DFT results

r2SCAN+rVV10 gives HfSnPt2S8 (C2/m) (remark: doubtful: the gap is so narrow that the bands may be crossed or inverted) a calculated direct band gap of 1.007 eV.

DFT-LDA gives tetragonal SnMg2S2Te (I4/mmm, no. 139) (remark: doubtful: it includes the strain energy of another functional's geometry) a ΔHf of -0.96 eV/atom.

r2SCAN meta-GGA gives orthorhombic LiScBaSSe2 (Cmcm, no. 63) a ΔHf of -2.09 eV/atom.

GGA-PBEsol gives cubic BiInZr6 (Pm-3, no. 200) an average volume per atom of 22.0 Å^3/atom.

rev-vdW-DF2 gives monoclinic Ga2ClBr5 (Pm, no. 6) a ΔHf of -0.99 eV/atom.

DD-RSH-CAM predicts that tetragonal TeOCl4 (I4/m, no. 87) (constrained to the WOCl4 lattice) has a calculated energy band gap of 2.76 eV.

HSE06 hybrid DFT gives tetragonal LiBSe2 (I-42d, no. 122) an average volume per atom of 17.6 Å^3/atom.

HISS gives monoclinic Y4STe5 (C2/m, no. 12) (remark: doubtful) a calculated direct band gap of 0.635 eV.

GGA-PBEsol gives tetragonal Fe2La2O3S2 (I4/mmm, no. 139) (remark: doubtful: two programs disagree under PBEsol) a spin polarization ratio near the Fermi energy of -35.67 %.

r2SCAN meta-GGA predicts that trigonal Bi3NiCo2La9 (P-3m1, no. 164) (under uniaxial strain of +2.4% in the [1-100] direction, other dimensions fixed) has a mean nearest-neighbour distance of 2.804 Å, a shortest Co–neighbor distance in the first coordination shell of 2.580 Å and a longest center-to-vertex distance in the Co coordination polyhedron of 2.844 Å.

DFT-LDA gives tetragonal Bi4Pt4Ti3 (I-42m, no. 121) (+2% (100) biaxial strain) a calculated energy band gap of 0.21 eV.

In the lab, ZrBaO3 (cubic perovskite, Pm-3m) shows a band gap of 5.3 eV. HSE06 hybrid DFT gives tetragonal ZrBaO3 (I4/mcm, no. 140) a calculated energy band gap of 4.81 eV.

In experiments on PtS (P42/mmc), the optical gap is 0.8 eV (300 K, direct). M06-SX predicts that PtS (P42/mmc) has a calculated direct band gap of 2.337 eV.

HSE06+D3 gives ScSiSe3 (R-3) (+1.5% biaxial strain in the (0001) plane) a cell length a of 6.570 Å, a length of lattice vector c of 20.39 Å, a ρ of 4.051 g/cc, a mean nearest-neighbour distance of 2.372 Å, a shortest Se–neighbor distance in the first coordination shell of 2.289 Å and a longest center-to-vertex distance in the Se coordination polyhedron of 2.289 Å.

SCAN+rVV10 gives trigonal TiMo2Se6 (P-31m, no. 162) (constrained to the Zr2TiSe6 lattice) a calculated energy band gap of 0.00 eV.

GGA-PBEsol predicts that tetragonal Ag6Co2Ti3Zr5 (I4mm, no. 107) (at 5 GPa) (remark: doubtful) has a magnetic moment per atom of 0.07 Bohr magnetons per atom.